First-principles data

[RPBE on r²SCAN geometries] TiN in Fm3̄m, Mn dopant on a Ti site: magnetic moment of Mn = 3.58 μB
[optB86b-vdW on r²SCAN geometries] Ta2N in P-31m, Mn migration by the vacancy mechanism, on Ta's site, paired with a vacancy of Ta: magnetic moment of Mn (at the transition state) = 1.44 μB
[optB86b-vdW on r²SCAN geometries] TaSi₂ in P6₂22, Mn dopant on a Ta site: magnetic moment of Mn = 1.03 μB
[r2SCAN] Mo in Im3̄m, Mo-site Mn at the energy barrier top for 1/2[111̄] shear on (112): magnetic moment of Mn (on the site nearest the fault plane) = 3.39 μB, magnetic moment of Mn (far from the fault) = 3.32 μB
[RPBE on r²SCAN geometries] TiC in Fm-3m, Mn migration by the vacancy mechanism, on C's site, paired with a vacancy of C: magnetic moment of Mn (in the lowest state) = 1.69 μB
[r²SCAN+rVV10 on rescaled PBEsol geometries] Cu in Fm3̄m, Mn impurity on the (100) surface, surface: vicinal (9 1̄ 1), unreconstructed, step direction: [011], terrace width: 11.4 Å, coverage: 1 Mn per 7.6 Å of step, site: step-attached adatom: magnetic moment of Mn = 4.3 μB
[r²SCAN (VASP)] GaAs in F4̄3m, Mn substituting for Ga at an extrinsic stacking fault (ESF) on (111), in the q = -1 charge state: magnetic moment of Mn (on the site nearest the fault plane) = 4.22 μB, magnetic moment of Mn (far from the fault) = 4.22 μB
[PBEsol on r²SCAN geometries] CuAl₂ in I4/mcm, Mn dopant on a Cu site: magnetic moment of Mn = 1.50 μB
[r2SCAN] ZnSe in F4̄3m, substitutional Mn on the Zn site at the (111) intrinsic stacking fault, in the q = 0 charge state: magnetic moment of Mn (on the site nearest the fault plane) = 4.50 μB, magnetic moment of Mn (far from the fault) = 4.49 μB
[RPBE on r²SCAN geometries] WC in P6̄m2, Mnᵢ diffusion: magnetic moment of Mn (at the transition state) = 0.38 μB
[RPBE on r²SCAN geometries] TiSi₂ in Fddd, Mn dopant on a Ti site: magnetic moment of Mn = 0.76 μB
[RPBE on r²SCAN geometries] NiAl in Pm3̄m, vacancy-assisted Mn migration, substitutional on the Ni site, paired with V_Ni: magnetic moment of Mn (in the lowest state) = 2.53 μB
[optB86b-vdW on r²SCAN geometries] TiAl₃ in I4/mmm, Mn dopant on a Ti site: magnetic moment of Mn = 2.12 μB
[optB86b-vdW on r²SCAN geometries] CoSi₂ in Fm3̄m, Mn dopant on a Si site: magnetic moment of Mn = 1.80 μB
[RPBE on r²SCAN geometries] Ti₂N in P4₂/mnm, vacancy-assisted Mn migration, substitutional on the Ti site, paired with V_Ti: magnetic moment of Mn (in the lowest state) = 2.33 μB
[r2SCAN] AlP in F-43m, Mn on Al's site at the intrinsic stacking fault on (111), charge -1: magnetic moment of Mn (on the site nearest the fault plane) = 4.32 μB, magnetic moment of Mn (far from the fault) = 4.30 μB